DFT results

compound, case, method, remark, nuclear quadrupole coupling constant C_Q of ¹⁷O [MHz]
InGaZnO4 in the amorphous phase, "O atom (bonded to 2 In, 1 Ga and 1 Zn at 1.87 to 2.35 Å), defect-free, quenched sample 7", LAK on r²SCAN geometries, such values missed their lab check; a learned potential made the glass, -2.22